Simulation summary

Calculations on Ba2SnTiO6 in Fm-3m (-1% uniaxial strain along [110]) with DFT (PBEsol) (remark: doubtful) yield a directionally averaged hole effective mass (harmonic mean) of 1.040 mₑ. With PBE+D3(BJ), we obtain for Zn2In2S5 in P-3m1 a crystallographic density Dx of 4.965 g cm⁻³, an avg. NN distance rNN of 2.527 angstrom, a lattice constant a of 3.703 angstrom, a c-axis length of 14.66 angstrom and an average of the 3 shortest interatomic distances from the In site of 2.497 angstrom.